Simulation summary

Compound  Symmetry  Method  Result
Cu3PtO6  R3  r2SCAN  square root of the per-axis mean-square displacement (MSD) of Cu at 0 K 0.037 Å; square root of the per-axis mean-square displacement (MSD) of Pt at 0 K 0.026 Å; square root of the per-axis mean-square displacement (MSD) of O at 0 K 0.053 Å
ZnInF$_6$  R$\bar{3}$  r2SCAN  square root of the per-axis mean-square displacement (MSD) of Zn at 0 K 0.041 Å; square root of the per-axis mean-square displacement (MSD) of In at 0 K 0.038 Å; square root of the per-axis mean-square displacement (MSD) of F at 0 K 0.068 Å
InPSeS3  P1  r2SCAN+rVV10  square root of the per-axis mean-square displacement (MSD) of In at 0 K 0.043 Å; square root of the per-axis mean-square displacement (MSD) of P at 0 K 0.048 Å; square root of the per-axis mean-square displacement (MSD) of Se at 0 K 0.048 Å; square root of the per-axis mean-square displacement (MSD) of S at 0 K 0.058 Å